Calculated properties

r2SCAN+U gives NiV2O6 [C2/c] a gravimetric capacity when filled with Li of 102 mAh/g.
r2SCAN+U predicts that γ-FeO(OH) [Cmc21] (element: Li) has a gravimetric capacity when filled with Li of 145 mAh/g.
r2SCAN+U gives KFeSi3O8 [P3] (element: Li) a gravimetric capacity when filled with Li of 85 mAh/g.